Computed values

* SrCa2In2N4 (P21/m): HSE06 magnetic moment 0.00 μ_B/atom
* Cr3CAs (Cmcm): PBEsol magnetic moment 0.00 μ_B/atom
* Sc2Pd3PtGa2 (Pn-3m): r2SCAN magnetic moment 0.00 μ_B/atom
* monoclinic Al2S5SrZn (P21/c): r2SCAN magnetic moment 0.00 μ_B/atom